The (101) surface of Au₃BiMg₂ (#123) (9.5 Å film) was studied in HSE06, where its DOS near EF (about ±0.2 eV) equals 0.362 states/eV per atom.

Co₄Ga₃Hf₂ (#12) was studied in WC, where its DOS near EF (about ±0.2 eV) equals 0.633 states/eV per atom, its spin polarization near EF equals 19.14 % and its largest single-site spin moment (m_max) equals 0.576 μ_B.

The (110) surface of InPt₂Sc (#123) (21.9 Å film) was studied in r2SCAN, where its DOS near EF (about ±0.2 eV) equals 0.385 states/eV per atom.

The (101̄1) surface of Ti₂V₂W₃ (#166) (3.7 Å film) was studied in PBEsol, where its DOS near EF (about ±0.2 eV) equals 1.704 states/eV per atom.

Within r2SCAN, CCr₂Sc₂Si₂ (#12) is found to have a DOS near EF (about ±0.2 eV) of 0.338 states/eV per atom, a Voigt–Reuss–Hill shear modulus of 87.27 GPa, a Hill-averaged Young's modulus of 220.6 GPa, a Hill-averaged Poisson ratio of 0.264, a polycrystalline longitudinal sound velocity of 7.878 km/s and a transverse acoustic velocity vT in polycrystalline form of 4.460 km/s.

Within HSE06, the (110) surface of CoHf₅Zn₄ (#123) (9.1 Å film) is found to have a DOS near EF (about ±0.2 eV) of 0.522 states/eV per atom.

Within LDA, Cu₂Hf (#191) is found to have a DOS near EF (about ±0.2 eV) of 0.480 states/eV per atom and an avg. Fermi velocity vF of 4.519 10⁵ m/s.

The (100) surface of CoTa₅ (#12) (14.4 Å film) was studied in r2SCAN (remark: doubtful: the cells may be in different spin or electronic states, so their differences needn't come from the stated change), where its DOS near EF (about ±0.2 eV) equals 0.963 states/eV per atom.

AlPd₂Sr (#194) was studied in r2SCAN, where its DOS near EF (about ±0.2 eV) equals 0.406 states/eV per atom.

The (110) surface of HfZr2Ag (P4/mmm) (6.7 Å film) was studied in HSE12s, where its DOS near EF (about ±0.2 eV) equals 1.093 states/eV per atom.

Within PBEsol, SrRhZnIn (R3m) is found to have a DOS near EF (about ±0.2 eV) of 0.706 states/eV per atom, an avg. Fermi velocity vF of 3.509 10⁵ m/s, a Voigt–Reuss–Hill shear modulus of 20.54 GPa, a Hill-averaged Young's modulus of 54.97 GPa, a c11 of 100.5 GPa and a c12 of 58.06 GPa.

The (101) surface of KP₂Rh₂ (#139) (11.1 Å film) was studied in r2SCAN+SOC, where its DOS near EF (about ±0.2 eV) equals 0.457 states/eV per atom.